Calculated properties

diamond cubic Si (Fd-3m), Re on Si's site, charge +1, spin 1, about Td symmetry, nucleus: Si with 4 Si at 2.35 to 2.37 Å, 3.88 Å from the atom with the most spin, mean of 12 alike | PBEsol on HSE06 geometries (remark: another electronic state than HSE06's; not a gapped ground state in this method) | net spin on the atom (in its Voronoi cell): 0.012 electrons